First-principles data

WC predicts that the (110) facet of InZnZr<sub>2</sub> (space group Pmmm) (d<sub>slab</sub> = 5.0 Å) has a density of states within about 0.2 eV of the Fermi level of 1.312 states/eV per atom.